Computed values

crystal; system; theory; remark; result
W(110) (clean surface); "reaction Ru(tmm)(CO)3 → Ru(tmm)(CO)2* + CO* (Ru(tmm)(CO)3 = tricarbonyl(trimethylenemethane)ruthenium) at a full inhibitor layer of butanal (bound by butanal → C4H7O* + ½ H2; 4.0 per nm²), less one molecule per cell,, slab cell with a surface area of 1.48 nm²"; r²SCAN+rVV10; "not checked against measurements; the inhibitors move aside, over an unknown barrier; the top may be a constrained point on the way into the layer; the top may be too high"; transition-state energy (relative to the separated reactants) 0.03 eV
amorphous HfO₂ surface with an OH density of 6.7 nm⁻²; "reaction O-[C3H9Si]* + ZnEt2 → O-ZnEt* + [C3H9Si]Et (ZnEt2 = diethylzinc) at a full inhibitor layer of (dimethylamino)trimethylsilane (bound by SiMe3(NMe2) + H* → SiC3H9* + C2H7N; 2.5 per nm²), slab cell with a surface area of 1.19 nm²"; rev-vdW-DF2//r²SCAN+rVV10; "not checked against measurements; one patch of a glass that a learned potential made"; "transition-state energy (relative to the separated reactants) 1.86 eV; activation barrier (from the adsorbed state) 2.32 eV; reaction energy (from the separated reactants to the adsorbed products) -0.53 eV; reaction energy (from the separated reactants to the separated products) 0.12 eV"